With r²SCAN, we obtain for the (110) surface of Sc4RhIn3 in P4/mmm a surface energy σ of 1.17 J m⁻².
With r²SCAN, we obtain for the (112) face of HfZrIr in Pnma a surface energy σ of 1.98 J m⁻².